{"compound": "amorphous phase of In-Ga-Zn-O with 1:1:2 cation stoichiometry", "system": "O atom (bonded to 1 Ga and 2 Zn at 1.83 to 1.93 Å), quenched sample no. 4, free of defects", "method": "LAK on r2SCAN geometries", "remark": "such values missed their lab check; a learned potential made the glass", "¹⁷O C_Q [MHz]": 4.82}